Computed values

4H-silicon carbide, C on the Si site adjacent to a Si-site vacancy (CSi–VSi), 4H polytype, charge -2, spin 1, on the hexagonal site of Si and the quasi-cubic site of Si, about C1 symmetry, nucleus: C with 3 Si at 1.80 to 1.81 Å, 3.39 Å from the atom with the most spin
functional: HSE06
¹³C hyperfine tensor eigenvalue with the smallest absolute value: 21.6 MHz
intermediate-magnitude principal value of the ¹³C hyperfine tensor: 22.2 MHz
principal ¹³C hyperfine coupling constant of largest magnitude: 64.3 MHz
core-polarization contribution to the ¹³C isotropic hyperfine coupling constant: -16.3 MHz

diamond (carbon), C self-interstitial (C$_\text{i}$), charge +1, spin 1/2, about D2 symmetry, nucleus: C with 4 C at 1.55 to 1.58 Å, 2.57 Å from the atom with the most spin, mean of 4 alike
functional: HSE06
¹³C hyperfine tensor eigenvalue with the smallest absolute value: 3.22 MHz
intermediate-magnitude principal value of the ¹³C hyperfine tensor: 3.61 MHz
principal ¹³C hyperfine coupling constant of largest magnitude: 6.15 MHz
core-polarization contribution to the ¹³C isotropic hyperfine coupling constant: -0.04 MHz